We ran PBE+D3(BJ) on a 2D sheet of WSeS (C2/m) (3L) and found that its mean nearest-neighbour distance is 2.448 Å, its thickness excluding van der Waals radii is 16.08 Å and its average interlayer distance d is 6.308 Å. We ran PBEsol on the Ni₂SbAs (112̄0) surface (P6̄m2) (9.4 Å thin film) and found that its mean nearest-neighbour distance is 2.394 Å, its slab thickness d between the centres of the outermost atoms is 7.823 Å and its minimum distance between any two atoms is 2.304 Å.